DFT results

| Formula | System | Method | Remark | Segregation energy relative to a substitutional site in bulk Mo (negative = favorable segregation) [eV] |
|---|---|---|---|---|
| Zn at the Σ7 (321)[-111] symmetric tilt grain boundary in bcc Mo | substituting on the most open Mo site, one solute atom per 0.93 nm² | r2SCAN | this method missed its lab check | -0.14 |